Simulation summary

At the r2SCAN level, Sr$_{2}$Pd$_{4}$InSn$_{3}$ in P$\bar{4}$m2 shows a Sn 5s PDOS per atom integrated over occupied states of 1.5, a barycentre of the filled part of the Sn 5s band referenced to the Fermi energy of -7.55 eV, a Sn 5p PDOS per atom integrated over occupied states of 3.0 and a barycentre of the filled part of the Sn 5p band referenced to the Fermi energy of -2.70 eV.
According to r2SCAN+rVV10, K$_{4}$La$_{3}$YS$_{8}$ in R$\bar{3}$m has a mean net atomic charge of K from Bader analysis of 0.81 e, a mean net atomic charge of La from Bader analysis of 1.92 e, a mean net atomic charge of Y from Bader analysis of 2.05 e and a mean net atomic charge of S from Bader analysis of -1.38 e.